DFT results

We ran DFT-PBEsol on SiC (C2) and found that its density of states within about 0.4 eV of the Fermi level is 0.212 states/eV per atom.
When PdCa$_3$Ba (Pm$\bar{3}$m) is calculated with DFT-PBEsol, the density of states within about 0.4 eV of the Fermi level is 0.892 states/eV per atom.
When Sn$_4$Ir$_4$Ca$_3$(001) surface (I$\bar{4}$3m) (d$_{slab}$ = 8.0 Å) is calculated with DFT (r2SCAN), the work function is 4.4 eV.
When Te substituting for Nb in 2H-NbSe2 (P63/mmc) (1 in 8) is calculated with HSE06+D3(BJ) (remark: doubtful: this method may have relaxed the cell to another structure than the given one), the density of states within about 0.4 eV of the Fermi level is 0.357 states/eV per atom.
When $\mathrm{Zn_{Al}}$ in AlAu$_2$Ca (Pnma) (1/8 substitution) is calculated with r2SCAN+SOC (remark: doubtful: it includes the strain energy of another functional's geometry), the substitution energy is 0.5 eV.
When $\mathrm{v_{Ga}}^{0}$ (site 2 of 3) in Al$_2$Ga$_5$InN$_8$ (C222) (32-atom supercell, referenced to the pure elements) is calculated with hybrid DFT (HSE06), the formation energy is 7.6 eV.
When S substituting for B in NiB (Cmcm) (1 in 12) is calculated with DFT (r2SCAN), the density of states within about 0.4 eV of the Fermi level is 0.381 states/eV per atom.
We ran DFT (r2SCAN) on $\mathrm{Sn_{Ge}}$ (site 3 of 3) in orthorhombic BaGe$_2$ (1/32 substitution) and found that its calculated widest gap near the Fermi level is 0.791 eV and its calculated gap between filled and empty levels is 0.791 eV. As measured, undoped BaGe2 (orthorhombic, Pnma) has a band gap of 1.0 eV.
We ran r2SCAN+SOC on SnAg$_5$Se$_6$(010) surface (C2/m) (d$_{slab}$ = 5.8 Å) (remark: doubtful: it includes the strain energy of another functional's geometry) and found that its surface energy is 0.5 J/m².
When Y5Ir2 (C2/c) is calculated with DFT (r2SCAN), the calculated band gap is 0.0 eV.
When InSbS$_2$ (R$\bar{3}$m) is calculated with DFT-PBEsol, the density of states within about 0.4 eV of the Fermi level is 0.171 states/eV per atom.
When $\mathrm{Mg_{Sn}}^{0}$ (site 1 of 2) in ZnSn$_2$MgO$_4$ (Pm) (32-atom supercell, referenced to the pure elements) is calculated with rVV10, the formation energy is -2.3 eV.
When Pb$_2$MgSe$_3$(10$\bar{1}$0) surface (P$\bar{3}$m1) (d$_{slab}$ = 10.8 Å) is calculated with DFT-PBEsol, the calculated band gap is 0.6 eV.
When $\mathrm{Cl_{Se}}$ (site 1 of 2) in BaLi$_2$SiSSe$_3$ (Cm) (1/12 substitution) is calculated with DFT (r2SCAN), the substitution energy is 0.5 eV.
When TlRuTeO$_6$(11$\bar{2}$0) surface (P312) (d$_{slab}$ = 10.5 Å) is calculated with hybrid DFT (HSE06) (remark: doubtful: it includes the strain energy of another functional's geometry), the surface energy is 0.7 J/m².
When Sn$_6$Cu$_5$Co(11$\bar{2}$0) surface (R$\bar{3}$) (d$_{slab}$ = 10.6 Å) is calculated with PET-OMat-S (machine-learned potential), the surface energy is 0.8 J/m².
We ran GAM on NiPt$_2$Fe$_3$(100) surface (C2/m) (d$_{slab}$ = 12.8 Å) (remark: doubtful: it includes the strain energy of another functional's geometry) and found that its surface energy is 1.4 J/m².
When $\mathrm{v_{Zn}}^{0}$ (site 1 of 5) in Zn$_{15}$Rh (P312) (simulation box of 48 atoms) is calculated with DFT (r2SCAN), the mean outward shift of the defect site's first shell of neighbours is -0.049 Å and the largest shift of a host atom is 0.060 Å.
We ran DFT (r2SCAN) on a neutral barium vacancy defect in BaSnF6 (Fm-3m) (calculated in a cell of 32 atoms) and found that its calculated widest gap near the Fermi level is 6.576 eV and its calculated gap between filled and empty levels is 0.000 eV.
We ran r2SCAN+rVV10 on the (110) surface of PbHfO3 (C2/m) (3.7 Å film) and found that its ionization potential is 5.7 eV.
We ran DFT (r2SCAN) on CaAgAl6 (P4/mmm) and found that its lattice constant a is 4.269 Å and its lattice constant c is 8.731 Å.
When CuZrGe (I4/mmm) is calculated with HISS, the density of states within about 0.4 eV of the Fermi level is 0.232 states/eV per atom.
We ran GAM on $\mathrm{Au_{Mg}}$ in BeMgSi$_2$P$_4$ (I$\bar{4}$) (1/4 substitution) and found that its substitution energy is 1.1 eV.
When AlBaAs$_2$O$_8$ (P$\bar{3}$m1) is calculated with DFT-PBEsol, the formation energy is -1.9 eV per atom.